Calculated properties

formula, symmetry, system, functional, remark, result
Ge2SiN4, Imma, -0.75% biaxial strain in the (001) plane, PBE0, -, calculated lowest direct band-gap energy E_dir 4.475 eV
Cu2CdSnSSe3, Cm, +1% uniaxial strain along [010], r2SCAN meta-GGA, without LO-TO splitting, highest phonon wavenumber at q = 0 (without LO–TO splitting) 310 cm⁻¹
Cd4Mg2STe5, P3m1, -, PET-OMat-S+D3(BJ) (machine-learned potential), -, Hill shear modulus 11.87 GPa; Young's modulus E in the Hill approximation 32.41 GPa; single-crystal elastic constant C11 58.66 GPa; single-crystal elastic constant C12 31.33 GPa; single-crystal elastic constant C13 28.29 GPa; single-crystal elastic constant C33 68.32 GPa
MgLaGe2, P4/mmm, -, optPBE-vdW, -, volume per atom 23.4 Å³ per atom
TiSnS3Se, Pm, at 2 GPa, rVV10, -, density of electronic states g(E) within roughly 0.2 eV on either side of the Fermi level 0.260 states/eV per atom
SrCdC2N4, R-3m, 1 + 1 superlattice, PET-OMat-S (machine-learned potential), -, single-crystal elastic constant C44 9.71 GPa; Poisson's ratio (Voigt–Reuss–Hill average) 0.393; polycrystalline longitudinal sound velocity 4.842 km s⁻¹; v_t (polycrystal) 2.033 km s⁻¹; Θ_D (elastic) 274.0 K
ScTaGa, P4/nmm, -, r²SCAN+rVV10, -, calculated VBM–CBM gap 0.00 eV
Fe2Al3, I4/mmm, -, DFT-LDA, -, net magnetic moment μ 0.00 μB/atom